Relaxed structures from a DFT study of Fe on B's site at the As core of the 30° Shockley partial in BAs (F-43m)

They can include metastable forms and reference structures, such as a clean host or a free molecule. Learned potentials proposed many of the starting structures, and made any amorphous part.

The defect in the dipole's cell (As288B287Fe, charge -2, net moment 3 μB), relaxed in r2SCAN:
576
Lattice="18.0959 -16.6167 0.8433 17.1672 16.6167 -0.6945 0 0 13.5337" pbc="T T T"
As 10.551 7.945 -0.281
B 12.526 8.633 -0.177
B 24.256 8.632 -0.197
As 12.544 10.717 -0.15
B 20.443 3.108 -0.051
As 14.517 5.167 -0.131
As 20.397 5.175 -0.094
B 16.476 5.858 -0.1
B 22.335 5.873 -0.133
As 16.46 7.931 -0.107
As 22.316 7.933 -0.138
B 18.416 8.619 -0.096
As 18.421 10.691 -0.066
B 14.521 11.396 -0.083
B 20.37 11.376 -0.078
As 18.509 2.411 -0.031
As 20.389 13.448 -0.014
As 14.567 13.471 -0.01
B 16.539 14.165 0.021
B 22.656 -2.406 0.217
B 10.943 -2.515 0.268
B 9.05 -5.32 0.43
As 9.043 -3.303 0.449
As 26.688 -3.016 0.418
As 7.085 -5.944 0.52
B 26.683 -5.128 0.464
B 5.157 -2.482 0.648
B 28.708 -2.374 0.775
As 5.15 -0.375 0.827
B 3.283 0.352 0.875
As 34.753 -0.357 0.988
B 32.844 0.351 1.028
As 3.532 2.433 1.02
B 5.544 3.108 1.089
As 28.854 -0.295 1.16
As 5.591 5.188 1.156
B 29.114 3.184 1.303
As 29.14 5.232 1.333
B 7.577 5.859 1.301
As 9.634 2.333 1.439
B 9.565 8.66 1.377
As 27.181 2.523 1.491
B 11.592 3.073 1.527
As 11.556 5.156 1.47
As 23.322 5.193 1.545
B 13.522 5.858 1.541
B 25.252 5.911 1.451
As 13.513 7.938 1.531
As 25.241 7.957 1.463
As 15.565 2.404 1.635
As 21.435 2.421 1.641
B 17.512 3.099 1.644
B 23.359 3.128 1.583
As 17.466 5.17 1.601
B 19.414 5.862 1.597
As 19.395 7.929 1.592
B 15.479 8.625 1.58
B 21.341 8.618 1.567
As 15.492 10.701 1.611
As 21.34 10.68 1.593
B 17.454 11.39 1.636
As 25.4 -0.293 1.75
B 15.671 0.332 1.737
B 21.534 0.35 1.722
As 17.491 13.464 1.703
B 19.444 14.161 1.704
As 13.737 -0.369 1.752
As 19.604 -0.35 1.75
B 9.887 0.271 1.757
As 15.787 -14.175 1.86
B 17.744 -13.475 1.852
As 17.797 -11.404 1.91
B 19.76 -10.713 1.926
As 19.78 -8.639 1.947
B 15.869 -7.948 1.946
As 15.854 -5.88 1.931
B 17.8 -5.187 1.917
As 11.918 -3.171 1.95
As 17.756 -3.116 1.864
B 13.838 -2.442 1.871
B 19.699 -2.421 1.862
As 8.054 -0.588 1.869
B 13.916 -10.702 1.963
As 13.923 -8.64 1.981
B 21.744 -7.949 1.988
As 21.739 -5.871 1.968
B 11.954 -5.23 1.996
B 23.701 -5.17 2.028
As 23.668 -3.091 1.958
B 25.62 -2.356 2.017
As 25.692 -8.659 2.127
B 10.029 -7.993 2.089
As 10.022 -5.951 2.104
B 8.067 -2.599 2.144
As 27.677 -5.855 2.2
B 6.115 -5.259 2.239
B 27.168 0.571 2.176
As 6.121 -3.207 2.288
B 29.664 -5.194 2.373
As 29.705 -3.114 2.452
B 31.708 -2.442 2.534
As 2.341 -0.36 2.539
B 6.296 0.305 2.473
B 0.434 0.348 2.571
As 31.9 -0.357 2.707
B 30.025 0.348 2.784
As 6.545 2.377 2.774
As 30.08 2.451 2.934
B 8.579 3.017 3.05
As 8.575 5.13 3.029
B 28.169 5.924 3.048
B 26.208 3.289 3.144
As 26.208 5.293 3.141
B 10.552 5.848 3.128
As 10.552 7.947 3.103
B 22.343 5.875 3.249
As 22.323 7.937 3.246
B 12.526 8.635 3.208
B 24.268 8.629 3.186
As 12.543 10.721 3.237
As 12.617 2.393 3.27
As 18.512 2.412 3.349
As 24.326 2.46 3.278
B 14.569 3.097 3.304
B 20.449 3.107 3.329
As 14.523 5.171 3.254
As 20.403 5.176 3.288
B 16.479 5.862 3.283
As 16.464 7.935 3.276
B 18.42 8.625 3.287
As 18.43 10.697 3.316
B 14.519 11.398 3.306
B 20.383 11.388 3.303
As 16.675 -0.354 3.443
B 12.756 0.32 3.431
B 18.612 0.341 3.43
B 24.363 0.37 3.387
As 14.564 13.474 3.382
As 20.417 13.461 3.362
B 16.537 14.166 3.414
As 18.693 -14.179 3.534
B 16.763 -2.426 3.541
As 10.835 -0.392 3.481
As 22.48 -0.335 3.45
B 14.847 -13.468 3.581
B 20.67 -13.478 3.56
As 14.882 -11.401 3.633
As 20.731 -11.406 3.62
B 16.832 -10.71 3.613
As 16.845 -8.639 3.633
B 18.799 -7.948 3.634
As 18.787 -5.877 3.618
B 14.871 -5.192 3.622
B 20.741 -5.185 3.638
As 14.826 -3.123 3.569
As 20.697 -3.113 3.579
B 10.929 -2.467 3.63
B 22.643 -2.405 3.602
B 22.709 -10.724 3.678
As 22.733 -8.641 3.695
B 12.949 -7.956 3.687
As 12.933 -5.897 3.676
As 11.005 -8.647 3.762
B 24.706 -7.949 3.785
As 24.712 -5.853 3.753
B 9.044 -5.256 3.809
B 26.688 -5.136 3.844
As 9.021 -3.204 3.826
As 26.702 -3.031 3.794
As 7.096 -5.932 3.904
B 5.199 -2.467 4.023
B 27.227 0.566 4
B 28.734 -2.392 4.137
As 5.307 -0.376 4.158
B 3.382 0.339 4.206
As 34.742 -0.357 4.405
As 28.983 -0.319 4.421
B 32.822 0.349 4.447
As 3.553 2.425 4.39
B 5.559 3.099 4.464
As 5.598 5.182 4.532
As 27.213 2.514 4.721
B 29.133 3.192 4.652
As 29.146 5.236 4.704
B 7.584 5.851 4.679
As 9.63 2.351 4.837
B 9.565 8.662 4.761
B 11.597 3.081 4.917
As 11.561 5.162 4.857
As 23.32 5.2 4.937
B 13.527 5.862 4.926
B 25.251 5.922 4.865
As 13.518 7.94 4.914
As 25.241 7.971 4.87
B 21.345 8.626 4.949
As 25.523 -0.278 5.009
As 15.577 2.41 5.02
As 21.431 2.423 5.032
B 17.521 3.104 5.027
B 23.355 3.133 4.973
As 17.472 5.175 4.984
B 19.418 5.867 4.979
As 19.399 7.935 4.974
B 15.484 8.628 4.963
As 15.499 10.703 4.993
As 21.349 10.69 4.977
B 17.464 11.393 5.018
As 13.76 -0.36 5.14
As 19.598 -0.349 5.146
B 9.821 0.301 5.122
B 15.688 0.338 5.117
B 21.518 0.35 5.126
As 17.51 13.467 5.083
B 19.472 14.164 5.082
B 17.743 -13.476 5.244
As 17.756 -3.117 5.245
B 19.698 -2.421 5.246
As 15.783 -14.176 5.254
As 17.796 -11.404 5.296
B 13.921 -10.701 5.342
B 19.759 -10.712 5.312
As 19.78 -8.637 5.331
B 15.87 -7.947 5.328
As 15.855 -5.88 5.313
As 21.742 -5.866 5.349
B 17.801 -5.187 5.299
As 11.911 -3.14 5.322
As 23.68 -3.078 5.335
B 13.841 -2.434 5.253
As 13.926 -8.643 5.362
B 21.745 -7.945 5.37
B 11.95 -5.209 5.372
B 23.706 -5.16 5.406
B 25.645 -2.343 5.38
As 25.694 -8.662 5.506
B 10.024 -7.967 5.475
As 10.014 -5.914 5.487
B 8.06 -2.529 5.548
As 27.674 -5.853 5.586
B 6.123 -5.241 5.623
As 6.138 -3.187 5.675
B 29.657 -5.188 5.762
As 29.692 -3.103 5.847
As 8.096 -0.526 5.775
B 31.688 -2.434 5.925
As 2.428 -0.359 5.901
B 0.504 0.346 5.941
B 6.29 0.328 5.867
As 31.8 -0.343 6.12
B 29.852 0.383 6.204
As 6.543 2.388 6.161
As 30.03 2.464 6.323
B 8.579 3.03 6.443
As 8.575 5.141 6.414
B 28.176 5.91 6.425
B 26.268 3.119 6.514
As 26.243 5.202 6.515
B 10.554 5.854 6.512
As 10.555 7.951 6.485
As 14.529 5.177 6.638
B 22.34 5.883 6.633
As 22.324 7.947 6.63
B 12.53 8.637 6.589
B 24.263 8.656 6.571
As 12.547 10.72 6.616
B 24.512 0.382 6.736
As 12.63 2.399 6.654
As 18.514 2.415 6.733
As 24.348 2.442 6.653
B 14.579 3.104 6.688
B 20.447 3.113 6.714
As 20.402 5.182 6.672
B 16.485 5.867 6.667
As 16.469 7.94 6.66
B 18.425 8.629 6.671
As 18.435 10.702 6.7
B 14.524 11.399 6.684
B 20.389 11.393 6.688
As 10.857 -0.366 6.832
As 16.692 -0.353 6.82
As 22.56 -0.336 6.812
B 12.789 0.328 6.82
B 18.611 0.342 6.811
As 14.572 13.473 6.756
As 20.428 13.467 6.751
B 16.546 14.167 6.786
As 18.714 -14.179 6.913
B 20.688 -13.483 6.937
As 14.831 -3.126 6.947
B 16.767 -2.426 6.921
B 14.824 -13.473 6.968
As 14.873 -11.403 7.018
As 20.738 -11.408 6.999
B 16.827 -10.711 6.997
As 16.844 -8.639 7.016
B 18.799 -7.947 7.018
As 12.934 -5.901 7.048
As 18.789 -5.875 7.001
B 14.872 -5.195 7.002
B 20.744 -5.182 7.021
As 20.704 -3.108 6.96
B 10.933 -2.45 7.013
B 22.656 -2.405 6.982
B 22.713 -10.725 7.056
As 11.001 -8.651 7.14
As 22.734 -8.64 7.075
B 12.948 -7.961 7.062
As 24.709 -5.847 7.133
B 24.705 -7.94 7.161
B 9.048 -5.237 7.213
B 26.682 -5.127 7.229
As 9.024 -3.183 7.225
As 26.687 -3.015 7.183
As 7.098 -5.911 7.292
B 5.214 -2.458 7.413
B 28.707 -2.373 7.541
As 5.335 -0.366 7.569
B 3.408 0.34 7.622
As 34.769 -0.355 7.752
B 32.854 0.351 7.794
As 3.559 2.43 7.779
B 5.558 3.113 7.848
As 28.851 -0.295 7.926
As 5.598 5.194 7.915
B 7.576 5.889 8.048
B 29.113 3.185 8.067
As 29.14 5.233 8.096
B 9.566 8.669 8.14
As 9.636 2.373 8.217
As 11.565 5.171 8.239
B 25.253 5.917 8.217
As 25.243 7.966 8.229
As 27.18 2.524 8.257
B 11.605 3.091 8.295
B 23.36 3.13 8.349
As 23.323 5.197 8.311
B 13.531 5.868 8.309
As 13.519 7.946 8.298
B 15.484 8.632 8.346
B 21.348 8.63 8.335
As 15.586 2.413 8.404
As 21.436 2.423 8.407
B 17.526 3.108 8.412
As 17.475 5.178 8.369
B 19.421 5.87 8.364
As 19.402 7.938 8.358
As 15.497 10.707 8.376
As 21.353 10.696 8.362
B 17.46 11.395 8.4
As 13.823 -0.359 8.501
As 19.606 -0.349 8.515
As 25.398 -0.293 8.517
B 9.873 0.314 8.493
B 15.728 0.34 8.491
B 21.535 0.351 8.488
As 17.502 13.469 8.465
B 19.461 14.165 8.463
As 15.791 -14.175 8.627
B 17.75 -13.476 8.617
As 17.757 -3.115 8.628
B 13.856 -2.436 8.633
B 19.701 -2.421 8.627
As 17.799 -11.404 8.676
B 13.916 -10.701 8.728
B 19.762 -10.714 8.691
As 13.923 -8.64 8.744
As 19.781 -8.639 8.713
B 15.87 -7.947 8.711
As 15.855 -5.88 8.695
As 21.739 -5.871 8.733
B 11.961 -5.226 8.744
B 17.801 -5.186 8.682
As 11.931 -3.165 8.688
As 23.667 -3.091 8.725
B 21.745 -7.949 8.752
B 23.701 -5.17 8.793
B 25.619 -2.356 8.783
As 25.69 -8.642 8.88
B 10.027 -7.973 8.855
As 10.021 -5.922 8.869
B 27.166 0.571 8.942
As 27.679 -5.85 8.965
B 6.131 -5.231 9.012
B 8.086 -2.496 8.988
B 29.665 -5.19 9.139
As 6.153 -3.171 9.071
As 29.706 -3.111 9.217
B 31.709 -2.44 9.298
As 2.392 -0.357 9.284
B 0.468 0.347 9.324
B 6.34 0.333 9.304
As 8.208 -0.481 9.429
As 31.9 -0.355 9.469
B 30.025 0.349 9.547
As 6.545 2.412 9.548
As 30.08 2.452 9.699
B 8.562 3.126 9.784
As 8.564 5.192 9.767
B 28.17 5.923 9.809
B 26.207 3.288 9.909
As 26.208 5.292 9.905
B 10.552 5.869 9.889
As 10.556 7.961 9.868
As 12.635 2.404 10.032
As 24.326 2.46 10.045
As 14.53 5.18 10.021
B 22.344 5.875 10.016
As 16.467 7.939 10.042
As 22.324 7.938 10.012
B 12.53 8.643 9.974
B 24.269 8.629 9.953
As 12.545 10.726 10.002
As 11.053 -0.414 10.093
As 18.516 2.413 10.118
B 14.581 3.108 10.071
B 20.451 3.108 10.097
As 20.404 5.177 10.056
B 16.484 5.868 10.05
B 18.421 8.627 10.053
As 18.428 10.698 10.081
B 14.521 11.401 10.071
B 20.38 11.387 10.07
As 14.565 13.476 10.145
As 20.41 13.46 10.132
As 16.691 -0.353 10.214
As 22.478 -0.336 10.219
B 12.891 0.337 10.168
B 18.621 0.341 10.201
B 24.361 0.369 10.154
B 16.539 14.167 10.174
As 18.703 -14.178 10.296
B 14.848 -13.466 10.345
B 20.68 -13.481 10.319
As 14.835 -3.125 10.333
As 20.697 -3.113 10.346
B 16.77 -2.426 10.307
As 14.882 -11.399 10.399
As 20.735 -11.407 10.383
B 16.832 -10.709 10.378
B 22.712 -10.723 10.442
As 16.845 -8.639 10.399
B 12.95 -7.955 10.448
B 18.799 -7.948 10.4
As 12.937 -5.895 10.434
As 18.787 -5.876 10.385
B 14.876 -5.194 10.387
B 20.741 -5.185 10.405
B 10.974 -2.485 10.384
B 22.642 -2.406 10.37
As 11.007 -8.65 10.521
As 22.734 -8.64 10.461
B 24.707 -7.946 10.549
As 24.712 -5.851 10.519
B 9.052 -5.256 10.6
B 26.689 -5.135 10.611
As 9.04 -3.201 10.629
As 26.702 -3.03 10.561
As 7.098 -5.931 10.674
B 5.189 -2.47 10.795
B 27.227 0.566 10.765
B 28.735 -2.391 10.903
As 5.273 -0.373 10.941
B 3.366 0.343 10.991
As 34.746 -0.355 11.157
As 28.983 -0.318 11.186
B 32.825 0.349 11.203
As 3.549 2.431 11.16
B 5.55 3.113 11.233
As 5.595 5.191 11.303
B 29.133 3.192 11.416
B 7.58 5.863 11.444
As 9.572 2.469 11.507
As 27.213 2.514 11.487
As 29.147 5.235 11.468
B 9.565 8.665 11.529
Fe 9.511 0.128 11.621
As 11.561 5.171 11.616
B 25.251 5.915 11.63
As 25.242 7.961 11.634
B 11.577 3.093 11.661
B 23.354 3.13 11.741
As 23.32 5.196 11.704
B 13.527 5.868 11.691
B 19.414 5.86 11.747
As 13.517 7.944 11.68
As 19.392 7.926 11.741
B 15.483 8.628 11.73
B 21.335 8.611 11.717
As 21.328 10.668 11.744
As 25.523 -0.279 11.776
As 15.576 2.407 11.789
As 21.431 2.421 11.8
B 17.519 3.101 11.796
As 17.469 5.171 11.751
As 15.496 10.702 11.76
B 17.458 11.39 11.784
As 17.498 13.464 11.848
B 19.452 14.161 11.848
As 13.781 -0.367 11.91
As 19.595 -0.35 11.92
B 15.701 0.335 11.895
B 21.516 0.349 11.898
As 15.784 -14.175 12.017
B 17.744 -13.476 12.006
As 17.755 -3.117 12.015
B 13.855 -2.441 12.021
B 19.697 -2.422 12.015
As 17.797 -11.404 12.061
B 13.92 -10.698 12.108
B 19.761 -10.712 12.076
As 13.925 -8.639 12.128
As 19.781 -8.637 12.097
B 15.87 -7.947 12.095
B 21.747 -7.946 12.137
As 15.855 -5.88 12.081
As 21.742 -5.867 12.117
B 11.96 -5.222 12.137
B 17.8 -5.187 12.067
As 11.931 -3.156 12.089
As 23.681 -3.08 12.103
B 25.645 -2.343 12.147
B 10.032 -7.992 12.237
As 10.029 -5.951 12.246
B 23.707 -5.163 12.175
As 25.692 -8.656 12.276
As 27.674 -5.851 12.354
B 6.097 -5.279 12.39
B 8.006 -2.607 12.391
B 29.658 -5.187 12.529
As 6.088 -3.237 12.451
As 29.693 -3.102 12.613
B 31.689 -2.434 12.69
As 2.379 -0.36 12.665
B 0.472 0.348 12.703
B 6.108 0.315 12.71
As 7.846 -0.627 12.901
As 31.801 -0.342 12.883
As 6.507 2.38 12.938
B 29.853 0.383 12.968
As 30.03 2.464 13.089
B 8.556 3.025 13.188
As 8.562 5.137 13.187
B 28.178 5.902 13.193
B 26.269 3.117 13.281
As 26.243 5.199 13.282
B 10.547 5.845 13.277
As 12.592 2.379 13.405
As 24.348 2.441 13.421
B 14.554 3.089 13.449
B 24.513 0.381 13.504
As 10.82 -0.468 13.598
As 16.675 -0.355 13.604
As 22.56 -0.337 13.581
B 12.736 0.299 13.558
B 18.6 0.339 13.589
As 18.705 -14.178 13.679
B 14.824 -13.473 13.733
B 20.678 -13.479 13.704
As 14.83 -3.126 13.721
As 20.703 -3.108 13.728
B 16.764 -2.428 13.694
As 14.873 -11.402 13.784
As 20.735 -11.406 13.767
B 16.827 -10.711 13.763
B 22.711 -10.723 13.827
As 16.843 -8.639 13.783
As 22.733 -8.64 13.846
B 12.948 -7.961 13.834
B 18.799 -7.948 13.785
As 12.934 -5.899 13.824
As 18.788 -5.875 13.768
B 14.873 -5.196 13.773
B 20.744 -5.182 13.788
As 11.005 -8.663 13.908
B 24.706 -7.947 13.935
As 24.71 -5.851 13.905
